First-principles data

DFT-PBE gives a (100)-oriented slab of Au₂CuPt₃ (thickness: approx. 9 Å, indexing: ordered cell) a work function of 5.29 eV.